Calculated properties

compound & symmetry & case & theory & remark & computed gap between filled and empty levels [eV] \\
\hline
CoF$_{4}$Ni & Cmmm, no. 65 & neutral cobalt antisite on the nickel site, 24-site supercell & DFT-PBE & doubtful & 0.548 \\
Hg$_{5}$SSe$_{2}$Te$_{2}$ & Cm, no. 8 & - & AM05 & - & 0.000 \\